DFT results

[LAK on r2SCAN geometries] InGaZnO4 (space group R3m) with 6.25% Sc substitution on the Ga sublattice (7.7×10²⁰ cm⁻³), ordered uncharged dopants in a crystal with separate gallium and zinc layers, r2SCAN-optimized lattice of the undoped material, spin-orbit effects ignored (remark: not checked against measurements): mean energy of the Sc d level in the conduction band relative to the VBM = 5.53 eV, lower edge of the resonant Sc d level in the CB with respect to the VBM = 5.32 eV, upper edge of the Sc d level in the conduction band relative to the VBM = 5.74 eV, Sc d-level filling in the conduction band = 0.0 %, Sc-projected weight of the Sc d resonance in the conduction band = 52 %